{"compound": "CuInSn2", "space_group": "P4/mmm, #123", "method": "HSE", "remark": "without LO-TO splitting", "highest optical phonon frequency at Γ [cm⁻¹]": 134}
{"compound": "indium(II) telluride (InTe)", "space_group": "Pnnm, #58", "method": "GGA-PBEsol", "remark": "without LO-TO splitting", "highest optical phonon frequency at Γ [cm⁻¹]": 159}
{"compound": "AlSiTe3", "space_group": "P-31m, #162", "method": "rVV10", "remark": "without LO-TO splitting", "highest optical phonon frequency at Γ [cm⁻¹]": 476}
{"compound": "ordered Cd0.2Zn0.8S0.8Se0.2", "space_group": "I-4m2, #119", "method": "GGA-PBEsol", "remark": "without LO-TO splitting", "highest optical phonon frequency at Γ [cm⁻¹]": 320}